magnesium tetraboride (MgB4) [Pnma, #62]; a model fitted to full electron-phonon transport (PBEsol, on bands fitted to HSE06's); (S²σ)_max for electrons 24 μW/(cm K²)
CsRb2BaBi4O12 [P4/mmm, #123]; r2SCAN+rVV10; crystallographic density D_x 7.90 g/cm3; decomposition energy (negative if stable) 16 meV/atom; atomization energy per atom 3.95 eV/atom; total density of states (TDOS) at E_F 0.05 per eV per atom